* MoN (P63/mmc), Sb substituting for Mo (site 2 of 2), 1 in 16: MACE-MPA-0 (machine-learned potential) substitution energy 4.51 eV
* Ta2O5 (Cmmm, No. 65), Ti replacing Ta, +0.8% (001) epitaxial strain, dopant fraction 1/12: PBEsol substitution energy 1.84 eV
* Na3BiO4 (P2/c, No. 13), Sn replacing Bi, 1 of 4 replaced: r2SCAN substitution energy -0.93 eV
* Nb2W2S5Se3 (P3m1, No. 156), Bi replacing S (site 1 of 5), 1 of 15 replaced: vdW-DF (remark: doubtful: it includes the strain energy of another functional's geometry) substitution energy 2.55 eV
* GeC7 (P-43m, No. 215), Si replacing Ge, 1 of 8 replaced: r²SCAN+rVV10 (remark: doubtful: it includes the strain energy of another functional's geometry) substitution energy -2.56 eV
* TiMo7N8 (P3m1), P substituting for N (site 2 of 4), 1 in 16: PET-MAD-S 1.6 (machine-learned potential) substitution energy 1.85 eV
* TiNbCN (R3m, No. 160), Mn replacing Ti, 1 of 7 replaced: SevenNet-0 (machine-learned potential) substitution energy 3.07 eV
* Y4P2S3 (P-6m2), Cl substituting for S, 1 in 9: PBE (remark: doubtful: it includes the strain energy of another functional's geometry) substitution energy 0.07 eV
* In6P5As (P3m1, No. 156), Se replacing P (site 5 of 5), 1 of 15 replaced: PBE substitution energy 0.08 eV
* ZrMo2 (I41/amd, No. 141), Hf replacing Zr, -0.8% (001) epitaxial strain, dopant fraction 1/8: rev-vdW-DF2 (remark: doubtful: it includes the strain energy of another functional's geometry) substitution energy -0.11 eV
* Ge3SiO8 (C2, No. 5), In replacing Ge (site 2 of 2), 1 of 6 replaced: r2SCAN substitution energy 3.57 eV
* Sn3S2Se4 (P3m1, No. 156), Bi replacing Sn (site 2 of 3), 1 of 12 replaced: LDA (remark: doubtful: it includes the strain energy of another functional's geometry) substitution energy 0.97 eV
* TaMoS2Se2 (R3m, No. 160), P replacing Se (next to 3 Mo), 1 of 8 replaced: MACE-MPA-0 (machine-learned potential) (remark: doubtful: it includes the strain energy of another functional's geometry) substitution energy 1.10 eV
* Mo2SeTe3 (P3m1, No. 156), Bi replacing Te (site 3 of 3), 1 of 12 replaced: rev-vdW-DF2 substitution energy 1.34 eV
* Ga6PNAs3Sb (P1), Ge substituting for As (site 3 of 3), 1 in 12: r2SCAN (remark: doubtful: it includes the strain energy of another functional's geometry) substitution energy 1.18 eV
* AlIn2GaO6 (P-6m2), Sn substituting for In, 1 in 6: r2SCAN substitution energy 1.64 eV
* Hf2Zr2N3 (R3m, No. 160), C replacing N (next to 6 Hf), 1 of 12 replaced: PBE (remark: doubtful: it includes the strain energy of another functional's geometry) substitution energy 1.51 eV
* WSiC2 (R3m, No. 160), Al replacing Si, 1 of 7 replaced: MACE-MPA-0 (machine-learned potential) substitution energy 0.37 eV
* t-ZrO2, Nb replacing Zr, 1 of 8 replaced: LDA substitution energy 3.41 eV
* Hf3ZrN4 (Pm-3m), C substituting for N (next to 4 Hf and 2 Zr), 1 in 16: AM05 (remark: doubtful: it includes the strain energy of another functional's geometry) substitution energy 1.68 eV
* rock-salt SnSb, Ga replacing Sb, 1 of 16 replaced: PBEsol substitution energy 0.36 eV
* CsTlClBr (P4mm, No. 99), Cd replacing Tl, 1 of 8 replaced: LDA (remark: doubtful) substitution energy 1.40 eV
* Mo3InTe3 (P63/m), Zn substituting for In, 1 in 4: PET-OMat-S (machine-learned potential) substitution energy 0.89 eV
* Ge3Si3N8 (Pm, No. 6), Bi replacing Si (site 1 of 3), 1 of 6 replaced: PBE (remark: doubtful: it includes the strain energy of another functional's geometry) substitution energy 6.87 eV